Crystal	Space group	Functional	Remark	DOS near E_F (about ±0.2 eV) [states/eV per atom]	⟨v_F⟩ [10⁵ m/s]	Voigt–Reuss–Hill shear modulus [GPa]	Aggregate Young's modulus Y (VRH) [GPa]	Poisson's ratio (Voigt–Reuss–Hill average)	Isotropic aggregate V_P [km s⁻¹]
Ag₂V	Immm	DFT-PBEsol	not the ground state; doubtful	1.136	1.987	57.99	154.5	0.332	4.894